Within r²SCAN, Na6IrO6 [R-3, No. 148] is found to have a formation energy of -1.45 eV/atom.
Within r²SCAN, MgTaRhIr [F-43m, No. 216] is found to have a formation energy of -0.64 eV/atom.
Within r2SCAN+rVV10, RbNaHg2Sb2 [P-3m1] is found to have a formation energy of -0.39 eV/atom.
TmAl3 [Pm-3m, No. 221] was studied in r²SCAN, where its formation energy equals -0.45 eV/atom.
Ti5MnRh4 [P4/mmm, No. 123] was studied in r²SCAN, where its formation energy equals -0.70 eV/atom.
C21H14O2Se [P1, No. 1] was studied in r2SCAN+rVV10, where its formation energy equals -0.04 eV/atom.
CaAu2AlSi [I-4m2, No. 119] was studied in r²SCAN, where its formation energy equals -0.56 eV/atom.
LaCo2Ga2B [P4/mmm, No. 123] was studied in r²SCAN, where its formation energy equals -0.42 eV/atom.
Y6AgIn5 [Cmmm, No. 65] was studied in r²SCAN, where its formation energy equals -0.57 eV/atom.
Ca2RhPt3Sn4 [P-4m2] was studied in r²SCAN, where its formation energy equals -0.77 eV/atom.
Th3AlC3 [P4/mmm, No. 123] was studied in r²SCAN, where its formation energy equals -0.45 eV/atom.
NdSbOSe2 [P4/nmm] was studied in r2SCAN+rVV10, where its formation energy equals -1.82 eV/atom.